DFT results

Compound  Symmetry  System  Method  Remark  Highest zone-center phonon [cm-1]  experiment
TaHf4VC3  P3m1  -  PBEsol  without LO-TO splitting  616  -
SrMgPt2Al  I-4m2  in the unit cell of CaMgPt2Al  PBEsol  without LO-TO splitting  343  -
BaCaZn2Si2  P-3m1  in the unit cell of BaCaZn2Ge2  r2SCAN  without LO-TO splitting  273  -
BaB2HfO6  R-3  +2% uniaxial strain along [11-20]  PBEsol  without LO-TO splitting  1244  -
Ca3YLu2Ir6  Cmmm  -  PET-OMat-S (machine-learned potential)  without LO-TO splitting  242  -
RbMgH2F  P4/mmm  -  WC  without LO-TO splitting  1127  -
SrGaN  P4/nmm  -  r2SCAN  without LO-TO splitting  702  -
NbTaSnSe6  P3m1  -  r2SCAN+rVV10  without LO-TO splitting  291  -
rhombohedral bismuth ferrite  -  -  HSE06  without LO-TO splitting  675  highest zone-centre phonon 525 cm⁻¹ (rhombohedral R3c, bulk sample, E mode, Raman spectroscopy)
HfPdCuSn  F-43m  -  r2SCAN  without LO-TO splitting  148  -
In3B2AsSb4  R3m  -  PBEsol  without LO-TO splitting  565  -
CaAl2ZrO6  R3  -  r2SCAN  without LO-TO splitting  758  -
In2GaNAs2  Imm2  -  PBEsol  without LO-TO splitting  494  -
Cu2CdGeSeTe3  Cm  +1.5% (001) biaxial strain, out-of-plane dimension fixed  r2SCAN  without LO-TO splitting  224  -
Al2B3N5  R3m  P = 20 GPa  PBEsol  without LO-TO splitting  1272  -
Sr5MgO6  C2/m  -  r2SCAN+D3(BJ)-ATM  without LO-TO splitting  469  -
SrCaNI  P-3m1  -  PBEsol  without LO-TO splitting  438  -
HfTiSi  P4/nmm  -  PBEsol  without LO-TO splitting  366  -
L12 Co3Pt  -  -  r2SCAN  without LO-TO splitting  224  -
Sn3SiO8  C2/m  -  PBEsol  without LO-TO splitting  775  -
MnFe2  Cmcm  +1.2% (100) biaxial strain  PBEsol  without LO-TO splitting  309  -
Hf3Mo2Pd  P4/mmm  -  PBEsol  without LO-TO splitting  197  -
GaSnO2  R-3m  -  PBEsol  without LO-TO splitting  588  -
MoSi2C3  P3m1  -  r2SCAN  without LO-TO splitting  793  -